Q: What does rev-vdW-DF2 give for *SiHF3 → *SiHF2 + *F on the Ni/Si-terminated NiSi(111) facet (remark: this method missed its lab check)?
A: The activation barrier from the adsorbed reactant is 0.84 eV and the energy of the transition state relative to the gas-phase reactant is 0.60 eV.

Task: estimate the rev-vdW-DF2 result for C6H6* dissociation to cyclo[CCHCHCHCHCH]* and H* over Ir(111) (remark: this method missed its lab check).
Answer: activation barrier from the adsorbed reactant 1.20 eV and energy of the transition state relative to the gas-phase reactant -1.09 eV

Task: estimate the optB88-vdW//rev-vdW-DF2 result for *RuH2(PF3)3 → *RuH2(PF3)2 + *PF3 on the Al-terminated (100) facet of RuAl (remark: the same calculation in rev-vdW-DF2 missed its lab check).
Answer: activation barrier from the adsorbed reactant 0.38 eV

Task: estimate the r2SCAN+rVV10//rev-vdW-DF2 result for *AlHF → *AlF + *H over Rh(111) (remark: the same calculation in rev-vdW-DF2 missed its lab check; a bond is so stretched that an adsorbate may be little more than its pieces; the slab's lower magnetic state isn't used).
Answer: activation barrier from the adsorbed reactant 0.03 eV

Task: estimate the optB88-vdW//rev-vdW-DF2 result for the reaction CH2* → CH* + H* on Hf/N-terminated HfN(100) (remark: the same calculation in rev-vdW-DF2 missed its lab check; the program warned about an electronic state).
Answer: activation barrier from the adsorbed reactant 1.73 eV

Task: estimate the rev-vdW-DF2 result for the reaction CNH2* → CNH* + H* on Ru(10-11) (remark: this method missed its lab check).
Answer: activation barrier from the adsorbed reactant 1.21 eV

Q: What does rev-vdW-DF2 give for the reaction cyclo[C(CC)CHCHCHCHCH]* → cyclo[C(CC)CCHCHCHCH]* + H* on Mo(111) (remark: this method missed its lab check)?
A: The activation barrier from the adsorbed reactant is 0.70 eV.

Q: What does optB88-vdW//rev-vdW-DF2 give for the surface reaction cyclo[C(CH3)(SiI)CHCHCHCH](ads) → MeCp(ads) + SiI(ads) on PtSi(011) with Si termination (b < a < c setting) (remark: the same calculation in rev-vdW-DF2 missed its lab check; the saddle is mainly another motion than the bond's breaking; further bonds break past the saddle)?
A: The activation barrier from the adsorbed reactant is 0.84 eV.

Task: estimate the r2SCAN+rVV10//rev-vdW-DF2 result for *CH3O → *CH3 + *O on C54-TiSi2(111) (Si-terminated) (remark: the same calculation in rev-vdW-DF2 missed its lab check).
Answer: activation barrier from the adsorbed reactant 1.47 eV

Task: estimate the RPBE//rev-vdW-DF2 result for the reaction Cu(dmap)2* → Cu(CH3N(CH3)CH2CH(CH2)O)(dmap)* + H* on Al-terminated θ-CuAl2(001) (dmap: 1-dimethylamino-2-propoxide).
Answer: activation barrier from the adsorbed reactant 1.83 eV and energy of the transition state relative to the gas-phase reactant -0.86 eV

Task: estimate the optB88-vdW//rev-vdW-DF2 result for *CH3OH → *CH2OH + *H on the N/Ti-terminated TiN(100) facet (remark: the same calculation in rev-vdW-DF2 missed its lab check).
Answer: activation barrier from the adsorbed reactant 1.59 eV and energy of the transition state relative to the gas-phase reactant 0.80 eV

Task: estimate the r2SCAN+rVV10//rev-vdW-DF2 result for CH3C(CH2)CH3(a) → CH3C(CH2)CH2(a) + H(a) on the Si-terminated (112) face of the tetragonal polymorph of MoSi2 (remark: the same calculation in rev-vdW-DF2 missed its lab check).
Answer: activation barrier from the adsorbed reactant 0.81 eV and energy of the transition state relative to the gas-phase reactant -0.53 eV